First-principles data

Calculations on the N-doped Σ5 (210)[001] symmetric tilt grain boundary in bcc W (interstitial solute, N/A = 1.11 nm⁻²) with PBEsol + Landauer transport (remark: the same calculation in r2SCAN missed its lab check on pure metals' clean boundaries; the functionals differ widely on the added resistance; may not be converged) yield a solute contribution to the specific grain boundary resistance of -0.040 fΩ m², an AR of 1.29 fΩ m², a mean electron reflection probability of 54.7 % and an area-normalised Landauer conductance, G/A of 0.4233 ×10¹⁵ S/m². With LAK + Landauer transport, we obtain for the Sn-doped Σ19 (116)[1-10] symmetric tilt grain boundary of bcc Mo (substitutional at Mo site, 1.63 solute atoms/nm²) (remark: the same calculation in r2SCAN missed its lab check on pure metals' clean boundaries; may not be converged) a solute contribution to the specific grain boundary resistance of 0.022 fΩ m², an AR of 0.919 fΩ m², a mean electron reflection probability of 52.2 % and an area-normalised Landauer conductance, G/A of 0.5684 ×10¹⁵ S/m². With PBEsol + Landauer transport, we obtain for Ti at the Σ11 (332)[1-10] STGB of Al (fcc) (substitutional at Al site, 0.89 solute atoms/nm²) (remark: the same calculation in r2SCAN missed its lab check on pure metals' clean boundaries; may not be converged) a solute contribution to the specific grain boundary resistance of 0.087 fΩ m², an AR of 0.398 fΩ m², a mean electron reflection probability of 36.8 % and an area-normalised Landauer conductance, G/A of 0.9255 ×10¹⁵ S/m². With PBEsol + Landauer transport, we obtain for Co at the Σ3 (111)[1-10] symmetric tilt grain boundary (coherent twin) in fcc Ir (substituting for Ir, 1.3 solute atoms per nm²) (remark: the same calculation in r2SCAN missed its lab check on pure metals' clean boundaries; the functionals differ widely on the added resistance; what a magnetic solute adds depends strongly on the functional; may not be converged) a solute contribution to the specific grain boundary resistance of 0.0378 fΩ m², an AR of 0.134 fΩ m², a mean electron reflection probability of 20.5 % and an area-normalised Landauer conductance, G/A of 1.524 ×10¹⁵ S/m². Calculations on Ru-for-Ni substitution at the (101) twin boundary of MnP-structure NiSi (0.99 solute atoms/nm²) with r²SCAN + Landauer transport (remark: this method missed its lab check on pure metals' clean boundaries; a lower structure may exist; the solute hardly binds there; the solute's site lies off the boundary plane; may not be converged) yield a solute contribution to the specific grain boundary resistance of 0.39 fΩ m², an AR of 2.06 fΩ m², a mean electron reflection probability of 56.3 % and an area-normalised Landauer conductance, G/A of 0.2728 ×10¹⁵ S/m². With PBEsol + Landauer transport, we obtain for the Σ7 (321) symmetric tilt boundary about [-111] in CsCl-type RuAl with manganese in place of ruthenium (1.0 solute atoms/nm²) (remark: the same calculation in r2SCAN missed its lab check on pure metals' clean boundaries; what a magnetic solute adds depends strongly on the functional; may not be converged) a solute contribution to the specific grain boundary resistance of -0.010 fΩ m², an AR of 1.06 fΩ m², a mean electron reflection probability of 59.2 % and an area-normalised Landauer conductance, G/A of 0.5583 ×10¹⁵ S/m². With r²SCAN + Landauer transport, we obtain for Zn solute at the fcc Rh Σ5 (001) twist boundary (substitutional at Rh site, 2.77 solute atoms/nm²) (remark: this method missed its lab check on pure metals' clean boundaries; may not be converged) a solute contribution to the specific grain boundary resistance of 0.095 fΩ m², an AR of 0.494 fΩ m², a mean electron reflection probability of 54.0 % and an area-normalised Landauer conductance, G/A of 1.094 ×10¹⁵ S/m². With r²SCAN + Landauer transport, we obtain for the Mo-doped Σ3 (112)[1-10] symmetric tilt grain boundary of fcc Cu (substitutional at Cu site, 3.19 solute atoms/nm²) (remark: this method missed its lab check on pure metals' clean boundaries; what a magnetic solute adds depends strongly on the functional; the functionals differ on the solute's moment; may not be converged) a solute contribution to the specific grain boundary resistance of 0.949 fΩ m², an AR of 1.05 fΩ m², a mean electron reflection probability of 54.3 % and an area-normalised Landauer conductance, G/A of 0.5151 ×10¹⁵ S/m². Calculations on the Σ7 (321) symmetric tilt boundary about [-111] in CsCl-type NiAl with tungsten in place of aluminum (1.09 solute atoms/nm²) with PBEsol + Landauer transport (remark: the same calculation in r2SCAN missed its lab check on pure metals' clean boundaries; may not be converged) yield a solute contribution to the specific grain boundary resistance of 0.284 fΩ m², an AR of 0.994 fΩ m², a mean electron reflection probability of 51.0 % and an area-normalised Landauer conductance, G/A of 0.5134 ×10¹⁵ S/m². With r²SCAN + Landauer transport, we obtain for Ag at the (11-21)[1-100] symmetric tilt grain boundary in hcp Ru (substituting for Ru, 1.19 solute atoms per nm²) (remark: this method missed its lab check on pure metals' clean boundaries; may not be converged) a solute contribution to the specific grain boundary resistance of 0.082 fΩ m², an AR of 0.478 fΩ m², a mean electron reflection probability of 42.8 % and an area-normalised Landauer conductance, G/A of 0.8960 ×10¹⁵ S/m².